PbAgSi (P6₃/mmc)
functional: PET-MAD-S 1.6 (machine-learned potential)
remark: without LO-TO splitting
highest Γ-point phonon frequency: 212 cm⁻¹

rock-salt VN (Fm-3m), on the lattice of VC
functional: DFT (r2SCAN)
remark: without LO-TO splitting
highest Γ-point phonon frequency: 340 cm⁻¹

CaH₂ (Pnma), on the lattice of SrH2
functional: DFT (PBEsol)
remark: without LO-TO splitting
highest Γ-point phonon frequency: 931 cm⁻¹

GaKSe₂ (I-42d)
functional: PET-OMat-S (machine-learned potential)
remark: without LO-TO splitting
highest Γ-point phonon frequency: 238 cm⁻¹

AlCd₃ (P-6m2)
functional: PET-OMat-S (machine-learned potential)
remark: without LO-TO splitting
highest Γ-point phonon frequency: 154 cm⁻¹

PtRbCsI₆ (F-43m)
functional: DFT (PBEsol)
remark: without LO-TO splitting
highest Γ-point phonon frequency: 183 cm⁻¹

Ga3AlN4 (P-43m), +0.8% biaxial strain in the (001) plane
functional: DFT (PBEsol)
remark: without LO-TO splitting
highest Γ-point phonon frequency: 688 cm⁻¹

MoSeTe (P-6m2), +2.4% biaxial strain in the (0001) plane
functional: rev-vdW-DF2
remark: without LO-TO splitting
highest Γ-point phonon frequency: 320 cm⁻¹

ZnCd₂Te₃ (Cm)
functional: BLYP+D3
remark: without LO-TO splitting
highest Γ-point phonon frequency: 171 cm⁻¹

ordered Ge₀.₆₂₅Si₀.₃₇₅ (P3m1), +1.5% biaxial strain in the (0001) plane, other dimensions held
functional: Tersoff (force field)
remark: without LO-TO splitting
highest Γ-point phonon frequency: 426 cm⁻¹

HfZr₂TiSi₄ (Pmm2)
functional: MACE-MPA-0 (machine-learned potential)
remark: without LO-TO splitting
highest Γ-point phonon frequency: 352 cm⁻¹

GeSe, two-dimensional (2D) nanosheet, +3% biaxial strain in its plane
functional: DFT (PBEsol)
remark: without LO-TO splitting
highest Γ-point phonon frequency: 245 cm⁻¹